DFT results

SrSbSe2F [No. 129]
functional: r2SCAN+rVV10
calculated density: 5.36 g/cm3
energy relative to competing phases: -3 meV/atom
cohesive energy: 4.10 eV atom⁻¹
density of states at the Fermi level: 0.01 per eV per atom

AuAlTe2 [I-42d]
functional: DFT (r2SCAN)
calculated minimum vertical gap between the valence and conduction bands: 0.73 eV

LaRhC2 [No. 38]
functional: DFT (r2SCAN)
total magnetic moment per atom: 0.0 μB per atom

Pb4Ta2TeSe3 [No. 160]
functional: r2SCAN+rVV10
ω_p (maximum over directions): 5.30 eV
average in-plane plasma frequency: 5.30 eV

BaPdH2 [No. 123]
functional: DFT (r2SCAN)
calculated density: 6.63 g/cm3
energy relative to competing phases: 39 meV/atom
cohesive energy: 3.26 eV atom⁻¹
density of states at the Fermi level: 0.21 per eV per atom

LiPt2Ga4 [No. 166]
functional: DFT (r2SCAN)
heat of formation: -0.7 eV atom⁻¹

ScInCl6 [R3]
functional: r2SCAN+rVV10
highest Γ-point phonon frequency without LO–TO splitting: 324 1/cm
Raman shift of the strongest line from 120 to 400 cm⁻¹: 271 1/cm
Raman efficiency of the most intense line between 120 and 400 cm⁻¹: 303.9 10⁻⁹ per cm and steradian
differential Raman cross-section per unit volume summed over all non-LO lines between 120 and 400 cm⁻¹: 482.3 10⁻⁹ per cm and steradian
area of the dominant Raman band in the 120–400 cm⁻¹ window normalised to the whole-spectrum area: 61 %

LaCuPb3 [No. 221]
functional: DFT (r2SCAN)
heat of formation: -0.1 eV atom⁻¹

lanthanum ditelluride (LaTe2) [No. 129], element: La
functional: r2SCAN+rVV10
main component V_zz of the lanthanum EFG tensor: -2.07 10²¹ V/m²
field-gradient asymmetry (V_xx − V_yy)/V_zz at the La nucleus: 0.00
C_Q(¹³⁹La): 10.31 MHz
¹³⁹La ν_NQR (highest transition): 2.21 MHz

Ca2Mg(BO3)2 [No. 12]
functional: DFT (r2SCAN)
κ_L along the highest-κ direction at 300 K (r2SCAN, BTE): 3.86 W/mK
phonon mean free path at 50% cumulative lattice thermal conductivity at 300 K (BTE, r2SCAN): 4.6 nm
isotopically pure average lattice thermal conductivity at 300 K (r2SCAN, BTE): 3.67 W/mK
four-phonon scattering rate of heat-carrying phonons normalized to their total rate at 300 K (Boltzmann equation, r2SCAN functional): 21 %

Hf3Zr3N [No. 146]
functional: DFT (r2SCAN)
calculated density: 9.72 g/cm3
energy relative to competing phases: 15 meV/atom
cohesive energy: 6.45 eV atom⁻¹
density of states at the Fermi level: 0.76 per eV per atom

RbZn2Bi2 [No. 129]
functional: r2SCAN+rVV10
heat of formation: -0.2 eV atom⁻¹

BiIBr2 [No. 12]
functional: r2SCAN+D3, averaged at 300 K
⟨m_h*⟩: 1.92 m₀

half-Heusler LiMgSb
functional: DFT (r2SCAN)
mean atomic volume: 24 Å³/atom

Mg2RhPd [No. 225]
functional: DFT (PBEsol)
total magnetic moment per atom: 0.0 μB per atom

MgIr4Al3 [No. 123]
functional: DFT (r2SCAN)
calculated density: 13.27 g/cm3
energy relative to competing phases: -15 meV/atom
density of states at the Fermi level: 0.13 per eV per atom

MgInGaS4 [I-4]
functional: r2SCAN+rVV10
calculated bandgap: 2.8 eV

Mo3Zn [No. 223]
functional: linear response in PBEsol
λ: 0.65

Y2NiTe6 [Amm2]
functional: r2SCAN+rVV10
calculated bandgap: 0.0 eV

BaIr2In9 [No. 191]
functional: DFT (PBEsol)
intrinsic resistivity at 300 K: 36 μΩ·cm

matlockite-type CaIF [No. 129]
functional: r2SCAN+rVV10
calculated bandgap: 4.6 eV

sodium trichloride (NaCl3) [No. 62]
functional: r2SCAN+rVV10
highest Γ-point phonon frequency without LO–TO splitting: 479 1/cm

B2AsS [No. 164]
functional: r2SCAN+rVV10
electron DOS mass: 3.30 m₀
minimum directional electron effective mass: 0.31 m₀
electron effective mass in the heaviest direction: 2.06 m₀
energy of the next band above the CBM at the same k-point, relative to the CBM: 0.21 eV
hole DOS mass: 2.28 m₀
hole effective mass in the lightest direction: 0.47 m₀

YAu2Zn [No. 225]
functional: r2SCAN, for the best-conducting or the mean polarisation
lowest plasmon energy for the most conductive or the average polarisation: 12.19 eV

HfBeZn [No. 194]
functional: DFT (r2SCAN)
total magnetic moment per atom: 0.0 μB per atom

I3Cl [No. 59]
functional: r2SCAN+rVV10
mean atomic volume: 37 Å³/atom

Pb2SnBr6 [No. 12]
functional: r2SCAN+rVV10
average sound velocity v_m: 1.35 km s⁻¹
maximum sound velocity over all directions: 2.77 km s⁻¹
minimum sound velocity over all directions: 0.76 km s⁻¹
acoustic impedance Z (polycrystal): 14.2 MRayl
Cahill's glass limit of the phonon thermal conductivity at 300 K: 0.27 W/mK

Pb2FeVO6 [Amm2]
functional: r2SCAN+U
calculated bandgap: 2.0 eV

Au5Sn [No. 155]
functional: DFT (r2SCAN)
calculated density: 16.60 g/cm3
energy relative to competing phases: 35 meV/atom
cohesive energy: 3.40 eV atom⁻¹
density of states at the Fermi level: 0.28 per eV per atom
experimental value: density = 17.08 g/cm³ (ζ', hcp)

RbNaSiF6 [F-43m]
functional: hybrid DFT (HSE06)
calculated minimum vertical gap between the valence and conduction bands: 9.07 eV

lutetium oxide iodide (LuOI) [No. 63]
functional: DFT (r2SCAN)
high-frequency dielectric constant: 3.70

Li2FeInO4 [No. 6], transition: Néel
functional: r2SCAN fit to orders, Monte Carlo
Néel temperature T_N from a fit to the energies of magnetic orderings: 145 K